When the reaction Hf(N(CH3)2)4(NH)* + H* → Hf(N(CH3)2)3(NH)* + HN(CH3)2* on Hf/N-terminated HfN(100) is calculated with rev-vdW-DF2 (remark: a much lower path may exist), the Hf–N distance in the transition state, breaking bond is 3.35 Å, the N-H separation at the saddle point for the nascent bond is 1.42 Å, the TS imaginary mode frequency with a frozen slab (absolute value) is 892 cm^-1, the Bader charge on the adsorbate in the transition state (net) is -1.10 e and the ZPE correction to Ea,fwd is 0.01 eV.